At the vdW-DF-cx level, cubic Ga3Ge (space group #225) shows an energy of formation of 0.05 eV/atom. According to PBEsol, cubic RhAgCu4 (space group #216) has a density of states within about 0.2 eV of the Fermi level of 0.438 states/eV per atom, a shear modulus (Hill average) of 66.15 GPa, a Young's modulus (Hill average) of 175.9 GPa, an elastic constant C11 of 240.2 GPa, an elastic constant C12 of 137.8 GPa and an elastic constant C44 of 78.50 GPa. According to r²SCAN, rhombohedral Cd4HgSSe4 (space group #160) has a volume of 28.3 Å³/atom. According to DD-RSH-CAM, Cs2SeI4 (space group I4/mmm) (+2.4% biaxial strain in the (001) plane, other dimensions held) has a calculated smallest direct gap of 3.792 eV.